DFT results

1. Ge3Y5 (P6_3/mcm, hexagonal): r2SCAN+SOC average DOS within approximately ±0.4 eV of the Fermi level 0.529 states/eV per atom
2. TiNi9Sb2 (P4/mmm), neutral Ni vacancy (site 2 of 4), 48-atom cell: HSE06 average DOS within approximately ±0.4 eV of the Fermi level 0.394 states/eV per atom
3. Al4AuPdY2 (Amm2, orthorhombic): r2SCAN average DOS within approximately ±0.4 eV of the Fermi level 0.264 states/eV per atom
4. BaMg8Al4 (I4/mmm), neutral Mg vacancy (10-fold site), 52-atom cell: r2SCAN+D3(BJ)+SOC average DOS within approximately ±0.4 eV of the Fermi level 0.380 states/eV per atom
5. Ru2Si (Pnma, orthorhombic): BEEF-vdW average DOS within approximately ±0.4 eV of the Fermi level 0.843 states/eV per atom
6. CGaTa2 MAX phase, In_Ga defect, 1 in 8: LDA average DOS within approximately ±0.4 eV of the Fermi level 0.365 states/eV per atom
7. CoFeMn2Ni2Pd2 (P2/m, monoclinic): HSE06 average DOS within approximately ±0.4 eV of the Fermi level 0.312 states/eV per atom, spin polarisation near the Fermi level -33.03 %, maximum local spin moment 3.826 μB
8. MgPtRh2 (P4/mmm, tetragonal), Pd_Rh defect, 1 in 16: LDA average DOS within approximately ±0.4 eV of the Fermi level 0.885 states/eV per atom
9. Ba2Sn3Zn6 (P31m, trigonal), Vac_Zn⁰ defect (7-fold site), 33-atom cell: AM05 (remark: doubtful: the average over energy may be far from the value at the Fermi level itself, and can even change the other way) average DOS within approximately ±0.4 eV of the Fermi level 0.324 states/eV per atom
10. AlCo6Mo (P-6m2, hexagonal): r2SCAN (remark: doubtful) average DOS within approximately ±0.4 eV of the Fermi level 0.891 states/eV per atom, spin polarisation near the Fermi level -46.32 %, maximum local spin moment 1.322 μB
11. ordered AlP0.5As0.5 (C2/m, monoclinic), Vac_P⁰ defect, 32-atom cell: OFR2 average DOS within approximately ±0.4 eV of the Fermi level 0.146 states/eV per atom
12. Si4TiV (C2/m, monoclinic): LDA average DOS within approximately ±0.4 eV of the Fermi level 0.486 states/eV per atom
13. C8NbSi7 (P-4m2, tetragonal), Al_Si defect (site 3 of 3), 1 in 14: r2SCAN average DOS within approximately ±0.4 eV of the Fermi level 0.213 states/eV per atom
14. Sc3Ir2Zn (P4/mmm): r2SCAN average DOS within approximately ±0.4 eV of the Fermi level 0.406 states/eV per atom
15. Ge2SbTi5 (I4/mcm, tetragonal): v2-sregTM average DOS within approximately ±0.4 eV of the Fermi level 0.997 states/eV per atom
16. Au3Pt (Pmm2, orthorhombic), Zn_Pt defect, 1 in 8: PBEsol average DOS within approximately ±0.4 eV of the Fermi level 0.403 states/eV per atom